First-principles data

P vacancy decorated with F near the Al₂O₃ on In-terminated InP(001) interface, 2.0 Å into the InP from interface 1, the upper cation-terminated (001) face of InP against Al2O3
functional: r2SCAN meta-GGA
remark: one site in one model; one charge is only metastable; includes a wider rearrangement of the stack; the same calculation in HSE06 missed its lab check
-1/-2 CTL relative to the InP VBM: 1.48 eV

V_O near the HfO₂/InP(001) interface (In-terminated InP), 3.3 Å into the amorphous HfO2 from interface 1, the upper cation-terminated (001) face of InP against HfO2, at a site bonded to 4 Hf
functional: HISS
remark: one site in one model; one charge is only metastable; the same calculation in HSE06 missed its lab check
+1/0 CTL relative to the InP VBM: 2.20 eV